scalar-relativistic r2SCAN gives an isolated Ar⁰–Zn⁰ atom pair (lowest electronic state found, positive when Zn carries the partial positive charge) a dipole moment μ at an interatomic distance of 0.5 Å of -5.05 D, a dipole moment μ at an interatomic distance of 0.6 Å of -1.35 D, a dipole moment μ at an interatomic distance of 0.7 Å of -0.45 D, a dipole moment μ at an interatomic distance of 0.8 Å of -1.46 D, a dipole moment μ at an interatomic distance of 0.9 Å of -2.29 D and a dipole moment μ at an interatomic distance of 1 Å of -3.03 D.

ωB97M-V without VV10//ωB97X-D3(BJ) predicts that gaseous ScCl2Br (name: bromodichloroscandium) has a μ of 0.03 D.